Simulation summary

W (space group Pm-3n, No. 223), interstitial chromium diffusion | RPBE on r²SCAN geometries (remark: the same calculation in r2SCAN missed its lab check) | highest saddle-point energy relative to the substitutional solute 6.00 eV
Ti (space group P63/mmc, No. 194), interstitial rhodium diffusion | PBEsol on r²SCAN geometries (remark: the same calculation in r2SCAN missed its lab check) | highest saddle-point energy relative to the substitutional solute 1.78 eV